DFT results

Task: estimate the r2SCAN ΔSCF on r2SCAN+rVV10 geometries result for a C atom (in CH3; bonded to 3 H, and to Ge of the surface) of reacted AlMe2Cl (split into CH3AlCl (on Ge) and CH3 (on Ge)) on unpassivated germanium (100) in the p(2×2) tilted-dimer structure (surface coverage 0.78 nm⁻²) (remark: not checked against measurements; other products may be lower).
Answer: core-level C 1s binding-energy shift (relative to C bonded to 3 H and Al in gaseous AlMe2Cl) -1.48 eV, initial-state part of the C 1s shift (relative to C bonded to 3 H and Al in gaseous AlMe2Cl) 0.75 eV and final-state (screening) part of the C 1s shift (relative to C bonded to 3 H and Al in gaseous AlMe2Cl) -2.23 eV

Task: estimate the PBEsol on r2SCAN geometries result for a copper-on-carbon substitution in cubic HfC in Fm-3m (chemical potentials bounded by the elemental phases or spontaneous vacancy formation, competing compounds not considered) (remark: not checked against measurements).
Answer: solution energy (Hf-rich, Cu from bulk Cu) 2.11 eV and solution energy (C-rich, Cu from bulk Cu) 3.33 eV